Calculated properties

Crystal; Symmetry; Case; Functional; Remark; Result
Sn2Zn5S7; R3m; -; PET-OMAD-S (machine-learned potential); -; lowest optical phonon at the zone centre (negative if imaginary) -33.93 cm⁻¹
ordered CdSnP₀.₅Sb₁.₅; C2; -; MACE-MPA-0+D3(BJ) (machine-learned potential); -; lowest optical phonon at the zone centre (negative if imaginary) 20.15 cm⁻¹
C₁₈H₁₀Cl₂N₂O₄; P2₁/c; -; r2SCAN+D3(BJ); -; lowest optical phonon at the zone centre (negative if imaginary) 30.40 cm⁻¹
Al₂Ga₃InN₆; C222; (001) biaxial strain, ε = -2%; PBEsol; -; "lowest optical phonon at the zone centre (negative if imaginary) 146.6 cm⁻¹; mean electronic relative permittivity 5.735; long-wavelength refractive index (mean over directions) 2.395"
SiH₈; I4̄m2; at a pressure of 0.5 GPa; PET-OMAD-S+D3(BJ) (machine-learned potential); -; lowest optical phonon at the zone centre (negative if imaginary) -64.79 cm⁻¹
YBa₄SbS₈; Cmmm; -; MACE-MPA-0 (machine-learned potential); -; lowest optical phonon at the zone centre (negative if imaginary) -56.42 cm⁻¹
triclinic tetrathiafulvalene (C₆H₄S₄); -; at a pressure of 4 GPa; HSE06+D3(BJ); -; lowest optical phonon at the zone centre (negative if imaginary) 38.04 cm⁻¹
SnGaMg₅Ca; C2/c; -; PBEsol; -; lowest optical phonon at the zone centre (negative if imaginary) 65.74 cm⁻¹
Ni₆HfSb; P4/mmm; -; SevenNet-l3i5 (machine-learned potential); -; lowest optical phonon at the zone centre (negative if imaginary) 97.77 cm⁻¹
AlVBi₂O₆; P4/mmm; -; SevenNet-0 (machine-learned potential); -; lowest optical phonon at the zone centre (negative if imaginary) -247.9 cm⁻¹
Zn₂MgS₃; I4̄m2; -; PBEsol; -; "lowest optical phonon at the zone centre (negative if imaginary) 77.26 cm⁻¹; mean electronic relative permittivity 5.341; long-wavelength refractive index (mean over directions) 2.311; birefringence (extraordinary less ordinary index) -0.035"
BeCd2Se2Te; P3m1; -; MACE-MPA-0 (machine-learned potential); -; lowest optical phonon at the zone centre (negative if imaginary) 31.92 cm⁻¹
LiInO₂ (lithium indate); R3̄m; -; optPBE-vdW; -; lowest optical phonon at the zone centre (negative if imaginary) -112.8 cm⁻¹
C₃H₆N₈O₆; P1̄; at a pressure of 2 GPa; rVV10; doubtful: the cell isn't fully relaxed; lowest optical phonon at the zone centre (negative if imaginary) 42.33 cm⁻¹
AlInBaO₄; I4mm; -; SevenNet-l3i5 (machine-learned potential); -; lowest optical phonon at the zone centre (negative if imaginary) -138.9 cm⁻¹
BaLa2Se3; P-3m1; -; PBEsol; -; lowest optical phonon at the zone centre (negative if imaginary) 75.75 cm⁻¹
Ni₁₅CoFe₄; P4/mmm; -; MEAM (force field); -; lowest optical phonon at the zone centre (negative if imaginary) 64.80 cm⁻¹
Ni₄Mn; I4/m; -; LDA; doubtful; lowest optical phonon at the zone centre (negative if imaginary) 213.6 cm⁻¹
CoCrF₆; R3̄; -; PBEsol; -; lowest optical phonon at the zone centre (negative if imaginary) 127.6 cm⁻¹
B3AlSb4; Amm2; -; PBEsol; -; lowest optical phonon at the zone centre (negative if imaginary) 33.44 cm⁻¹
YGaN₂; P3̄m1; -; MACE-MPA-0+D3(BJ) (machine-learned potential); -; lowest optical phonon at the zone centre (negative if imaginary) 110.2 cm⁻¹
ordered Mg₀.₄Hg₀.₂Zn₀.₄Se; R3m; -; SevenNet-l3i5 (machine-learned potential); -; lowest optical phonon at the zone centre (negative if imaginary) 24.40 cm⁻¹
Al6Se3S2; R-3m; -; PET-OMat-S (machine-learned potential); -; lowest optical phonon at the zone centre (negative if imaginary) -55.53 cm⁻¹
C₂H₆Br₂SSe; P2₁/c; at a pressure of 1.5 GPa; rVV10; -; lowest optical phonon at the zone centre (negative if imaginary) 20.74 cm⁻¹
Mo₃ReS₇Se; P3m1; -; rVV10; -; lowest optical phonon at the zone centre (negative if imaginary) 19.23 cm⁻¹
CdSbO₂F; P2₁/m; -; SevenNet-l3i5+D3(BJ) (machine-learned potential); -; lowest optical phonon at the zone centre (negative if imaginary) -51.73 cm⁻¹
ordered Ba₀.₅Sr₀.₅HfO₃; P4/mmm; -; PBEsol; -; "lowest optical phonon at the zone centre (negative if imaginary) 37.57 cm⁻¹; mean electronic relative permittivity 4.582; long-wavelength refractive index (mean over directions) 2.141; birefringence (extraordinary less ordinary index) -0.001"
TaU₂; P6/mmm; -; r²SCAN; -; lowest optical phonon at the zone centre (negative if imaginary) 95.03 cm⁻¹
Au₅CrAs; P4/mmm; -; PET-OMat-S (machine-learned potential); not the ground state; lowest optical phonon at the zone centre (negative if imaginary) 50.34 cm⁻¹
ordered TiW₀.₅Mo₀.₅C₂; C2/m; -; PBEsol; -; lowest optical phonon at the zone centre (negative if imaginary) 134.5 cm⁻¹
YLaBa₈Se₁₀; P4; -; MACE-MPA-0 (machine-learned potential); -; lowest optical phonon at the zone centre (negative if imaginary) 47.39 cm⁻¹
InFe₂Hf; P4/mmm; -; PBEsol; -; lowest optical phonon at the zone centre (negative if imaginary) 116.0 cm⁻¹